r2SCAN run on NbW2CN2 in P3m1, at 2 GPa finished: relative volume variation = -0.791 %
PET-OMAD-S (machine-learned potential) run on cubic ordered Al₀.₂₅Ga₀.₇₅P in No. 215 finished: formation energy per atom = -0.44 eV per atom